crystal	system	method	remark	result
H$_2$O* dissociation to OH* + H* on I/Mo(321) with 6.3 I atoms/nm²	A = 1.11 nm²	rev-vdW-DF2	this method missed its lab check on clean surfaces' barriers; any barrier to entering the layer is left out	energy of the transition state relative to the gas-phase reactant -0.17 eV
dissociation of adsorbed SiClF$_3$ into adsorbed SiF$_3$ and Cl on F-covered, Si-terminated tetragonal WSi$_2$(112) (9.6 F nm⁻²)	A = 1.24 nm²	rev-vdW-DF2	this method missed its lab check on clean surfaces' barriers; the barrier may be too high, as the path starts above the reactants' lowest state; the surface itself rearranges; the layer rearranges into a higher form than its reference, and a lower one may exist; may include a further rebuilding of the surface	energy of the transition state relative to the gas-phase reactant 1.93 eV; energy of the transition state less that on the clean surface, both relative to the gas 1.70 eV
reaction Ru(PhEt)(chd)* → Ru(chd)* + PhEt* on Ru(10-15) precovered with 1.2 PhEt per nm²	1.69 nm² cell, PhEt: ethylbenzene, chd: 1,3-cyclohexadiene	RPBE//rev-vdW-DF2	the saddle has no imaginary mode on a rigid slab	energy of the transition state relative to the gas-phase reactant -1.43 eV
reaction RhCp(CO)2* → Rh(cyclo[CCHCHCHCH])(CO)2* + H* on Rh(211) precovered with 1.7 (Cp) per nm²	A = 1.78 nm²	optB88-vdW//rev-vdW-DF2	the same calculation in rev-vdW-DF2 missed its lab check on clean surfaces' barriers; the layer rearranges into a higher form than its reference, and a lower one may exist; the search may have missed a lower arrangement of the layer; the barrier may be too low, as DFT didn't follow the whole path; DFT didn't follow the whole path; the saddle is mainly another motion than the bond's breaking	energy of the transition state relative to the gas-phase reactant -3.31 eV
MoCl$_5$* dissociation to MoCl$_4$* + Cl* over Cl-precovered (6.5 nm⁻²), Si-terminated tetragonal MoSi$_2$(112)	A = 1.24 nm²	optB88-vdW//rev-vdW-DF2	the same calculation in rev-vdW-DF2 missed its lab check on clean surfaces' barriers; the barrier may be far too high, as the path may not begin at the reactant's lowest pose; the saddle has no imaginary mode on a rigid slab; the surface itself rearranges; the layer rearranges into a higher form than its reference, and a lower one may exist; may include a further rebuilding of the surface; the saddle is mainly another motion than the bond's breaking; further bonds break past the saddle	energy of the transition state relative to the gas-phase reactant 0.47 eV
surface reaction SiH$_3$Cl* → SiH$_3$* + Cl* over IrSi(011), Si-terminated, axes b < a < c, with a preadsorbed Ir density of 19.1 per nm²	A = 1.57 nm²	RPBE//rev-vdW-DF2	the path may rise further; only an estimate, as no saddle converged; a reactant or product has no intact minimum; further bonds break past the saddle	energy of the transition state relative to the gas-phase reactant 0.37 eV
decomposition SiH$_3$N(CH$_3$)$_2$* → N(CH$_3$)$_2$* + SiH$_3$* at 0.6 iPr-dad nm⁻² precoverage on Ni/Si-terminated NiSi(111)	1.54 nm² cell, iPr-dad: 1,4-diisopropyl-1,4-diazabutadiene	r2SCAN+rVV10//rev-vdW-DF2	the same calculation in rev-vdW-DF2 missed its lab check on clean surfaces' barriers	energy of the transition state relative to the gas-phase reactant -1.52 eV
elementary step Zn(C$_2$H$_5$)(acac)* → Zn(C$_2$H$_5$)* + acac* over the Pt(111) slab	acac: acetylacetonate	optB88-vdW//rev-vdW-DF2	the same calculation in rev-vdW-DF2 missed its lab check	energy of the transition state relative to the gas-phase reactant -1.92 eV
SiH$_3$Cl* dissociation to SiH$_3$* + Cl* on the (10$\bar{1}$2) face of Si-terminated NbSi$_2$ carrying 7.8 CH$_3$ per nm²	A = 1.53 nm²	rev-vdW-DF2	this method missed its lab check on clean surfaces' barriers; the barrier may be too high, as the path starts above the reactants' lowest state; the surface itself rearranges; the layer rearranges into a higher form than its reference, and a lower one may exist; may include a further rebuilding of the surface; the barrier may be too low, as DFT didn't follow the whole path	energy of the transition state relative to the gas-phase reactant 0.46 eV; energy of the transition state less that on the clean surface, both relative to the gas 1.24 eV
SiH$_2$Cl$_2$* → SiH$_2$Cl* + Cl* on Co/Si-terminated CoSi(100) with 0.6 iPr-dad per nm²	1.56 nm² cell, iPr-dad: 1,4-diisopropyl-1,4-diazabutadiene	r2SCAN+rVV10//rev-vdW-DF2	the same calculation in rev-vdW-DF2 missed its lab check on clean surfaces' barriers; the barrier may be far too high, as the path may not begin at the reactant's lowest pose; the slab's lower magnetic state isn't used	energy of the transition state relative to the gas-phase reactant -1.65 eV
Ta(CH$_3$)$_3$Cl$_2$* dissociation into Ta(CH$_3$)$_3$Cl* and Cl* on Si-terminated TaSi$_2$(10$\bar{1}$2) with 6.5 preadsorbed I atoms per nm²	A = 1.53 nm²	RPBE//rev-vdW-DF2	the saddle has no imaginary mode on a rigid slab; the surface itself rearranges; the layer rearranges into a higher form than its reference, and a lower one may exist; the search may have missed a lower arrangement of the layer; the saddle is mainly another motion than the bond's breaking	energy of the transition state relative to the gas-phase reactant 2.99 eV
dissociation of adsorbed SiHCl$_3$ into SiHCl$_2$* and Cl* on Si-terminated TiSi$_2$(111) (C54 structure) bearing 10.3 Cl atoms per nm²	A = 1.36 nm²	optB88-vdW//rev-vdW-DF2	the same calculation in rev-vdW-DF2 missed its lab check on clean surfaces' barriers; the layer has a lower arrangement that the search missed; the surface itself rearranges; counts from the reactant's rearranged layer; the top may be too high, as its layer is in a higher form than the reactant's; may include a further rebuilding of the surface	energy of the transition state relative to the gas-phase reactant 1.75 eV
MoOCl$_4$* dissociation into MoCl$_4$* and O* on Si-terminated Mo$_3$Si(110) with 17.7 preadsorbed Mo atoms per nm²	A = 1.35 nm²	optB88-vdW//rev-vdW-DF2	the same calculation in rev-vdW-DF2 missed its lab check on clean surfaces' barriers; the saddle has no imaginary mode on a rigid slab; a reactant or product has no intact minimum	energy of the transition state relative to the gas-phase reactant -7.64 eV; energy of the transition state less that on the clean surface, both relative to the gas -4.60 eV
CH$_3$F* → CH$_3$* + F* on Ir(100)	-	RPBE//rev-vdW-DF2	-	energy of the transition state relative to the gas-phase reactant 1.82 eV
reaction Cu(hfac)(cod)* → Cu(cod)* + hfac* on Al-terminated θ-CuAl2(001) precovered with 13.7 H per nm²	1.83 nm² cell, cod: 1,5-cyclooctadiene, hfac: hexafluoroacetylacetonate	rev-vdW-DF2	this method missed its lab check on clean surfaces' barriers; the barrier may be too high, as the path starts above the reactants' lowest state; the saddle has no imaginary mode on a rigid slab; the surface itself rearranges; the layer rearranges into a higher form than its reference, and a lower one may exist; may include a further rebuilding of the surface; any barrier to entering the layer is left out	energy of the transition state relative to the gas-phase reactant -2.53 eV
Al(CH$_3$)$_3$* → Al(CH$_3$)$_2$* + CH$_3$* on Al-terminated Al$_3$Ta(110) with 8.6 CH$_3$O nm⁻² preadsorbed	A = 1.4 nm²	r2SCAN+rVV10//rev-vdW-DF2	the same calculation in rev-vdW-DF2 missed its lab check on clean surfaces' barriers; the layer has a lower arrangement that the search missed; the saddle has no imaginary mode on a rigid slab; the surface itself rearranges; the layer rearranges into a higher form than its reference, and a lower one may exist; getting through the layer probably has a higher barrier	energy of the transition state relative to the gas-phase reactant 1.61 eV